Computed values

Formula, Case, Theory, Remark, Result
"Se-substituted ZnO (P63mc, O-site dopant fraction 6.25%, dopant concentration 2.6×10²¹ cm⁻³)", "periodically doped with neutral impurities, r2SCAN cell parameters from before doping, excluding SOC", HSE06 on r2SCAN geometries, not checked against measurements, ΔEC on doping (host-core aligned) 0.155 eV; unfolded spectral weight of the conduction band minimum 92 %; CBM weight on Se 2.6 %
4H-SiC (P63mc) with a substitutional Sn concentration of 1.3×10²¹/cm³ (2.78% of C lattice sites), "dopants: neutral and periodic, site: hexagonal, neighbors: 4 Si, lattice: undoped r2SCAN, site symmetry: 3m, SOC: off", r2SCAN, "not checked against measurements; another form is close in energy, and other methods may prefer it", ΔEC on doping (host-core aligned) -0.069 eV; unfolded spectral weight of the conduction band minimum 92 %; CBM weight on Sn 5.4 %
cadmium-doped P6₃mc GaN with 1.39% substitution on the gallium sublattice (6.1×10²⁰ dopant atoms/cm³), "periodically doped with neutral impurities, r2SCAN cell parameters from before doping, excluding SOC", r2SCAN, not checked against measurements; its carriers are neither clearly free nor bound, ΔEC on doping (host-core aligned) 0.022 eV; unfolded spectral weight of the conduction band minimum 100 %; CBM weight on Cd 0.7 %; exchange splitting of the conduction band minimum (minority minus majority spin) 0.006 eV
4H-SiC (P63mc) with a substitutional B concentration of 3.0×10²¹/cm³ (6.25% of C lattice sites), "neutral dopant in a periodic supercell, quasi-cubic site with 4 Si neighbors, undoped r2SCAN lattice parameters, 3m site symmetry, without SOC", LAK on r2SCAN geometries, "not checked against measurements; another form is close in energy, and other methods may prefer it; its carriers are neither clearly free nor bound", ΔEC on doping (host-core aligned) 0.146 eV; unfolded spectral weight of the conduction band minimum 98 %; CBM weight on B 2.1 %; exchange splitting of the conduction band minimum (minority minus majority spin) 0.010 eV